First-principles data

When Re diffusing by the vacancy mechanism in TiSi2 (titanium disilicide) (Cmcm) (on Ti's site, paired with a vacancy of Ti, axes a < c < b) is calculated with r2SCAN (remark: this method missed its lab check; an upper bound), the extrinsic diffusion activation energy (fixed vacancy concentration) is 4.58 eV.

When gaseous Ru(CO)4(CNMe) (name: tetracarbonyl(methyl isocyanide)ruthenium) is calculated with G0W0@ωB97X-D3(BJ)//ωB97X-D3(BJ) (remark: not checked against measurements), the ionization energy of occupied level 1, counted from the highest, degenerate levels grouped is 7.7 eV, the ionization energy of occupied level 2, counted from the highest, degenerate levels grouped is 9.5 eV, the ionization energy of occupied level 3, counted from the highest, degenerate levels grouped is 13.4 eV, the ionization energy of occupied level 4, counted from the highest, degenerate levels grouped is 13.5 eV, the ionization energy of occupied level 5, counted from the highest, degenerate levels grouped is 14.6 eV and the ionization energy of occupied level 6, counted from the highest, degenerate levels grouped is 15.2 eV.

When a Ga atom (with a share of the trapped electrons; neighbours O at 1.91, 1.91 and 1.92 Å; nearest metal Zn at 2.48 Å; 1.78 Å from the defect) at an O vacancy holding one H (charge -1; as H on metal; the missing O was bonded to 2 Ga and 2 Zn; nearest metals Zn at 1.6 Å, Ga at 1.8 Å, Ga at 2.1 Å, Zn at 2.2 Å and Ga at 3.2 Å) in a-GaZnO (Ga:Zn = 5:1) is calculated with r²SCAN ΔSCF (remark: not checked against measurements; a learned potential made the glass; metals trap two of the electrons; without the cell's charged background, about 0.2 eV higher per unit of positive charge), the core-electron binding energy shift ΔCEBE of Ga 2p from the Ga mean in the defect-free film is -0.95 eV.

We ran HSE06 on Ca(Hf)–Ta(Hf) in monoclinic hafnium dioxide (in its lowest form at each charge) (remark: the supercell may bias an open shell's anisotropy; not checked against measurements) and found that its formation energy change ΔE_form at the VBM for defect charge -2 and a -1.5% hydrostatic change in cell volume is 142 meV, its formation energy change ΔE_form at the VBM for defect charge -2 and a +1.5% hydrostatic change in cell volume is -118 meV, its change in defect formation energy at -2% biaxial strain in the (001) plane for charge state -2, with the Fermi level at the VBM is 402 meV, its change in defect formation energy at +2% biaxial strain in the (001) plane for charge state -2, with the Fermi level at the VBM is -342 meV, its formation energy change ΔE_form at the VBM for defect charge -2 (uniaxial stress ∥ [100], -1% strain) is 120 meV and its formation energy change ΔE_form at the VBM for defect charge -2 (uniaxial stress ∥ [100], +1% strain) is -122 meV.

When Ti interstitial migration in zinc-blende aluminium arsenide (path: the lowest for long-range travel, charge +1) is calculated with PBEsol (remark: not checked against measurements), the migration energy ΔE_m is 1.90 eV, the migration volume ΔV_m = ∂E_m/∂P is 12.2 Å3, the slope of migration energy vs. tensile biaxial strain in the (001) plane is -55 meV/%, the lower limit over orientations of the slope of hopping barrier versus tensile strain, uniaxial loading along [110] is -39 meV/% and the highest change in migration barrier per unit tensile strain over all orientations, uniaxial stress along [110] is -14 meV/%.

When Re_Pt at the (111) CTB in Pt (platinum) (Fm-3m) is calculated with r2SCAN, the Bader charge on Re at the site closest to the fault plane is 1.00 e, the distance between rhenium and its closest atom, for Re on the site nearest the fault plane is 2.734 Å, the Bader charge on Re in the bulk-like region far from the fault is 1.00 e, the Re nearest-neighbour distance far from the fault plane is 2.729 Å and the defect relaxation volume away from the fault, in the bulk-like region is -1.1 Å3.

When the aqueous reaction Si(NH2)3(OSi(OH)3) + H2O → Si(OH)(NH2)3 + Si(OH)4 (undissociated molecules at 1 mol/L in pure water, no explicit solvent) is calculated with LC-ωPBE-D3(BJ)/SMD//B3LYP-D4 (remark: checked against only a few measurements), the Δ_rG(25 °C) is 9.6 kJ mol⁻¹.

We ran ωB97M-V/SMD//B3LYP-D4 on the third transition state in the aqueous cleavage of the Ge-Ge bond of Ge(OGeH3)2(GeH3)-GeH3 (a cluster model of germanium under its native oxide) by F⁻ (3 further explicit waters, etchant at 1 mol/L, direct path with no adduct; at this point: H transfer) and found that its intrinsic atomic orbital (IAO) charge on the Ge center is 1.34 e and its intrinsic atomic orbital (IAO) charge of the departing germanium is -0.13 e.